According to transition-state theory on r2SCAN+rVV10 (no better than guessing on published processes), the initial uptake of PH3 with no inhibitor on Si0.5Ge0.5(100)-(2×1), with one H on each dimer atom versus amorphous SiO2 with 4.1 OH per nm² (precursor at 10 Pa) (remark: this method missed its lab check on sticking probabilities; first steps on ideal surfaces, not a film's selectivity; one patch of a glass that a learned potential made; the limits are for a further step that takes 1 s or no time; the slab has a lower form; this approach missed its lab check on selectivity) has a lower limit of the log10 uptake rate ratio (H-terminated SiGe to SiO$_{2}$) at 400 °C of 3.2, a lower limit of the log10 uptake rate ratio (H-terminated SiGe to SiO$_{2}$) at 500 °C of 1.3, a lower limit of the log10 uptake rate ratio (H-terminated SiGe to SiO$_{2}$) at 600 °C of 0.2, an upper bound on log10 of the uptake rate ratio of H-terminated SiGe to SiO$_{2}$ at 400 °C of 7.1, an upper bound on log10 of the uptake rate ratio of H-terminated SiGe to SiO$_{2}$ at 500 °C of 7.2 and an upper bound on log10 of the uptake rate ratio of H-terminated SiGe to SiO$_{2}$ at 600 °C of 6.4.